Calculated properties

La4O7Se3 (space group P-1) was studied in DFT-HSE06, where its calculated least direct gap equals 3.33 eV.
Cu5K3Se5 (space group Cmcm) was studied in r2SCAN+rVV10, where its density equals 3.95 g/cm³, its energy above competing phases equals 124 meV/atom, its cohesive energy equals 3.41 eV/atom and its states at Fermi level equals 0.24 per eV per atom.
Within DFT-r2SCAN, VZn2N3 (space group Cmc21) (temperature: 300, carriers: electrons, doping: 19) is found to have a ratio of the best axis's peak power factor with electrons at 300 K by AMSET to the worst axis's at that doping of 1.5, a peak figure of merit with electrons at 300 K for an assumed lattice of 0.20, an electrons' deformation potential of 0.8 eV, an electronic permittivity, as AMSET was given it of 8.1, a static permittivity, as AMSET was given it of 16.3 and a polar phonon's effective energy of 67 meV.
Within DFT-r2SCAN, WBa2O5 (space group Pnma) is found to have a shear modulus of 48 GPa and a Young's modulus of 122 GPa.
The (103) surface of CoGa2S4 (space group I-4) was studied in DFT-r2SCAN (remark: may be polar), where its surface energy equals 0.7 J/m2.
Within DFT-r2SCAN, GaGePN4 (space group R3) is found to have a density of 4.75 g/cm³, an energy above competing phases of -75 meV/atom and a cohesive energy of 4.66 eV/atom.
Within DFT-r2SCAN, Zr2Sc6CN6 (space group Fm-3m) is found to have a net moment of 0.0 μB/atom.
VHfO3 (space group R-3) was studied in r2SCAN+U, where its calculated least direct gap equals 2.46 eV.
Within DFT-r2SCAN, CuNaS2 (space group C2/m) is found to have a net moment of 0.0 μB/atom.
Within DFT-r2SCAN, MoN (space group P63/mmc) is found to have a resistivity at 300 K of a square wire 8 nm wide in r2SCAN, with any correction for spin-orbit coupling of 19.3 μΩ cm, a Drude lifetime of the electrons at 300 K in r2SCAN, with any correction for spin-orbit coupling of 5.6 fs, a phonon-limited resistivity at 77 K by Ziman's formula in r2SCAN, with any correction for spin-orbit coupling of 2.17 μΩ cm, a plasma energy in r2SCAN, with any correction for spin-orbit coupling of 6.83 eV, a rise of the phonon-limited resistivity with temperature at 300 K in r2SCAN, with any correction for spin-orbit coupling of 0.406 % per K and a ratio of the highest to the lowest resistivity by direction of 4.13.
a (001)-oriented Pd4H3 surface (space group Cmmm) was studied in DFT-r2SCAN, where its work function equals 5.1 eV.
Within r2SCAN, for the best-conducting or the mean polarisation, Nb3ScO8 (space group P-4m2) is found to have an energy of the lowest plasmon for the best-conducting or the mean polarisation of 1.87 eV.